{"compound": "Co3Sr on top of a-Al2O3", "method": "r²SCAN", "remark": "a learned potential made the glass", "Φ_m of the separated electrode [eV]": 2.640, "unrelaxed interfacial separation energy per unit area [J/m²]": 1.934}
{"compound": "crystalline Ta3Pt on top of a-Al2O3, interfacial oxygen 4.5 nm⁻²", "method": "r²SCAN", "remark": "a learned potential made the glass", "Φ_m of the separated electrode [eV]": 4.811, "unrelaxed interfacial separation energy per unit area [J/m²]": 2.509}
{"compound": "Ag3Zr on amorphous HfO2", "method": "r²SCAN", "remark": "a learned potential made the glass", "Φ_m of the separated electrode [eV]": 3.764, "unrelaxed interfacial separation energy per unit area [J/m²]": 1.352}
{"compound": "crystalline Ir3Hf on amorphous HfO2 with 7 O/nm² between them", "method": "r²SCAN", "remark": "a learned potential made the glass", "Φ_m of the separated electrode [eV]": 5.024, "unrelaxed interfacial separation energy per unit area [J/m²]": 3.870}
{"compound": "Ru3Be on top of a-ZrO2", "method": "r²SCAN", "remark": "a learned potential made the glass", "Φ_m of the separated electrode [eV]": 4.445, "unrelaxed interfacial separation energy per unit area [J/m²]": 2.422}
{"compound": "Mn3Hf on top of a-HfO2", "method": "r²SCAN", "remark": "a learned potential made the glass", "Φ_m of the separated electrode [eV]": 3.678, "unrelaxed interfacial separation energy per unit area [J/m²]": 3.643}
{"compound": "crystalline Nb3ScN4 on amorphous HfO2 with 7 O/nm² between them", "method": "r²SCAN", "remark": "a learned potential made the glass", "Φ_m of the separated electrode [eV]": 5.564}
{"compound": "crystalline Mo3Ta on top of a-ZrO2, interfacial oxygen 2 nm⁻²", "method": "r²SCAN", "remark": "a learned potential made the glass", "Φ_m of the separated electrode [eV]": 4.853, "unrelaxed interfacial separation energy per unit area [J/m²]": 3.141}
{"compound": "crystalline Nb3TiN4 on amorphous ZrO2 with 7 O/nm² between them", "method": "r²SCAN", "remark": "a learned potential made the glass", "Φ_m of the separated electrode [eV]": 6.637}
{"compound": "largely disordered Sc3Ni on top of a-HfO2, interfacial oxygen 4.5 nm⁻²", "method": "r²SCAN", "remark": "a learned potential made the glass", "Φ_m of the separated electrode [eV]": 3.314}
{"compound": "crystalline Pt3Ta on amorphous HfSiO4 with 4.5 O/nm² between them", "method": "r²SCAN", "remark": "a learned potential made the glass", "Φ_m of the separated electrode [eV]": 5.820, "unrelaxed interfacial separation energy per unit area [J/m²]": 2.011}
{"compound": "crystalline HfZrC2 on top of a-HfSiO4, interfacial oxygen 7 nm⁻²", "method": "r²SCAN", "remark": "a learned potential made the glass", "Φ_m of the separated electrode [eV]": 4.462}
{"compound": "largely disordered Pb3Al on top of a-ZrO2, interfacial oxygen 7 nm⁻²", "method": "r²SCAN", "remark": "a learned potential made the glass", "Φ_m of the separated electrode [eV]": 4.657}
{"compound": "crystalline Nb3Sc on amorphous Al2O3 with 4.5 O/nm² between them", "method": "r²SCAN", "remark": "a learned potential made the glass", "Φ_m of the separated electrode [eV]": 3.400, "unrelaxed interfacial separation energy per unit area [J/m²]": 2.342}
{"compound": "crystalline AlMo on top of a-ZrO2", "method": "r²SCAN", "remark": "a learned potential made the glass", "Φ_m of the separated electrode [eV]": 4.047, "unrelaxed interfacial separation energy per unit area [J/m²]": 2.708}
{"compound": "Mo3Ta on top of a-HfSiO4", "method": "r²SCAN", "remark": "a learned potential made the glass", "Φ_m of the separated electrode [eV]": 3.893, "unrelaxed interfacial separation energy per unit area [J/m²]": 1.889}